PtAl2 intermetallic [#225], free-standing 1.25 nm thick (110) film, number of atomic layers: 6, T: 300 K, transport axis: [001] by r²SCAN (remark: not checked against measurements) => Sharvin conductance per width GSh/W at a Fermi-level offset of -0.2 eV 13.1 G₀/nm, Sharvin conductance per width GSh/W at a Fermi-level offset of -0.1 eV 13.0 G₀/nm, Sharvin conductance per width GSh/W at a Fermi-level offset of +0.1 eV 11.5 G₀/nm, Sharvin conductance per width GSh/W at a Fermi-level offset of +0.2 eV 10.7 G₀/nm